Simulation summary

Pt7Si2Zr (100) surface (space group I4/mmm, no. 139), film 7.9 angstroms in thickness / r2SCAN+rVV10 / density of states within about 0.2 eV of the Fermi level: 0.407 states/eV per atom
GeMo2SiZr2 (space group P2_1/m, no. 11) / r2SCAN+SOC (remark: doubtful: it includes the strain energy of another functional's geometry) / formation energy: -0.71 eV per atom
Au2Cu2Sn (100) surface (space group P4/mbm, no. 127), film 3.5 angstroms in thickness / PET-OMat-S (machine-learned potential) / surface energy: 0.91 J/m²
Al3B5N5P3 (space group Cm), sheet, 2 layers / r2SCAN+D3(BJ) / mean distance to the nearest neighbour: 1.665 Å
HgSe2Sn (space group R3m, no. 160) / DFT (LDA) / volume: 28.2 Å³ per atom
MgPt2W (space group P4/mmm, no. 123), Pb on the Mg site (Pb_Mg), 1/8 substitution / r2SCAN-L / density of states within about 0.4 eV of the Fermi level: 0.527 states/eV per atom
As5B4Ga (100) surface (space group Imm2, no. 44), film 3.5 angstroms in thickness / DFT-r2SCAN / ionization energy: 5.63 eV
HfN2Ti (space group R-3m, no. 166), O on the N site (O_N), 1/14 substitution / DFT-r2SCAN / substitution energy: -1.41 eV
Z-phase TaCrN (space group P4/nmm), (101) surface, 11.1 Å film / DFT-r2SCAN / work function: 4.62 eV
rock salt hafnium(IV) carbide, Pd on the Hf site (Pd_Hf), 25% Pd-doped / DFT-HSE06 / density of states within about 0.4 eV of the Fermi level: 0.285 states/eV per atom
Al4Cu3 (11-20) surface (space group R3m, no. 160), film 4.1 angstroms in thickness / DFT-HSE06 (remark: doubtful: the cells may differ in a second way, such as a distortion that only some of them made, so their differences needn't come from the stated change) / density of states within about 0.2 eV of the Fermi level: 0.319 states/eV per atom
AgMgSr2 (110) surface (space group P4/mmm, no. 123), film 5.5 angstroms in thickness / HSE03+SOC (remark: doubtful: it includes the strain energy of another functional's geometry) / surface energy: 0.41 J/m²